Calculations on Mg2 N3 Ta1 (space group C2/c) with DFT-HSE06 yield an atomic volume of 10.3 Å^3/atom. Calculations on MnBO3 (space group C2/c) with r²SCAN+U yield a maximum local magnetic moment of 3.42 μB, a J<sub>s</sub> of 1.02 T and a magnetic energy difference ΔE = E<sub>other</sub> − E<sub>FM</sub> (lowest-energy other order) of 8 meV per magnetic atom. With DFT-PBE, we obtain for CuO (cupric oxide) (space group P6<sub>2</sub>22) a density of 6.50 g/cm^3, an energy relative to the most stable decomposition products of 101 meV per atom, an E<sub>coh</sub> per atom of 3.79 eV/atom and a N(E<sub>F</sub>) of 0.53 per eV per atom. Measurements on CuO (C2/c) find a cohesive energy of 744.8 kJ/mol (298 K). Measurements on CuO (tenorite, C2/c) find a density of 6.4 g/cm³. Calculations on TlCrHfSe4 (space group P2/m) with DFT-r2SCAN yield a maximum local magnetic moment of 2.94 μB, a J<sub>s</sub> of 0.00 T and a magnetic energy difference ΔE = E<sub>other</sub> − E<sub>FM</sub> (lowest-energy other order) of -8 meV per magnetic atom. Calculations on Ag1 Cr2 Li1 O4 (space group P-3m1) with DFT-r2SCAN yield a magnetic moment of 0.00 μ_B/atom. With DFT-HSE06, we obtain for P1 Rb1 Zn1 (space group P6<sub>3</sub>/mmc) a magnetic moment of 0.00 μ_B/atom. With the learned potential PET-MAD, at its own relaxed structure and not DFT's, we obtain for K2CuSb (space group Cmcm) a volume V after geometry optimisation with a machine-learned force field of 32.66 Å^3/atom, a MLIP formation energy (MLIP-relaxed structures) of -0.425 eV/atom and a MLIP energy above competing phases (MLIP-relaxed structures) of 15 meV per atom. Calculations on rocksalt europium(II) sulfide with r²SCAN+D3 yield a heat of formation of -2.50 eV/atom. As measured, it has a formation enthalpy of -106.7 kcal/mol (298 K). With r²SCAN+rVV10, we obtain for Ag1 Te2 Tl3 (space group P2<sub>1</sub>/m) a modulus of rigidity of 11 GPa and a Young's modulus of elasticity of 28 GPa. With DFT-r2SCAN, we obtain for K2CuPtO4 (space group Cmmm) a magnetic moment of 0.00 μ_B/atom. With DFT-HSE06, we obtain for KCuAu2S2 (space group C2/m) a calculated bandgap energy of 2.01 eV. Calculations on B4 Ta1 W2 (space group Immm) with DFT-PBE yield a density of 14.13 g/cm^3, an energy relative to the most stable decomposition products of 7 meV per atom, an E<sub>coh</sub> per atom of 7.62 eV/atom and a N(E<sub>F</sub>) of 0.32 per eV per atom.